We ran r2SCAN+rVV10 on a surface Si atom (bonded to 3 Si, and to F of the adsorbate; 5.4 Å below the adsorbate-free surface's top heavy atom) beside reacted XeF2 (split into Xe (with no bond to the surface) and 2 × F (on Si)) on Si(111):Cl with a single Cl on every topmost Si atom (coverage 0.87 per nm²) (remark: other products may be lower) and found that its minimum bond distance r_min(Si–Si) is 2.33 Å, its longest Si–Si bond length is 2.34 Å and its silicon–fluorine bond distance to the adsorbate is 1.64 Å.